La2MgGe2 (space group P4/mbm) | r²SCAN | DOS at the Fermi level: 0.34 per eV per atom
Pd12GaSb3 (space group P4/mmm) | r²SCAN | DOS at the Fermi level: 0.46 per eV per atom
HfPtAu2 (space group Pmmn) | r²SCAN | DOS at the Fermi level: 0.38 per eV per atom
HfMn3Rh4 (space group Im-3m) | r²SCAN | DOS at the Fermi level: 0.49 per eV per atom
AuGeS (space group Pmn2_1) | r²SCAN | DOS at the Fermi level: 0.37 per eV per atom
ZrMn2C2 (space group P-3m1) | r²SCAN | DOS at the Fermi level: 0.37 per eV per atom
Mn7Ti(PO4)12 (space group P1) | r2SCAN+U | DOS at the Fermi level: 0.27 per eV per atom
BaZnGaGe2 (space group I-4m2) | r²SCAN | DOS at the Fermi level: 0.20 per eV per atom